Simulation summary

Crystal	Symmetry	Case	Method	Remark	Result
HfPtS₂Se₂	Pm	+4.5% shear, axes [010] and [100]	PET-OMat-S+D3(BJ) (machine-learned potential)	-	energy relative to the unstrained cell 2.269 meV/atom; shear stress 0.738 GPa
GeS₂Sn	Pmn2₁	-	GLLB-SC	doubtful	mean electron mass 0.27 electron masses
CGeHfSn	R3m	-	LDA	-	density of states within about 0.2 eV of the Fermi level 0.377 states/eV per atom; mean Fermi velocity 7.363 10⁵ m/s
Cs3Cl2Br	Immm	-	PET-MAD-S 1.6 (machine-learned potential)	-	volume 44.7 Å³ per atom